Computed values

According to hybrid DFT (HSE06), intermetallic RhPt3Zn4 (P4/mmm, No. 123) has a bulk modulus B of 188 GPa.
According to PET-OMat-S (machine-learned potential), Ca2LaAg2Ge2 (calcium lanthanum silver germanide) (R-3m, No. 166) has a bulk modulus B of 42 GPa.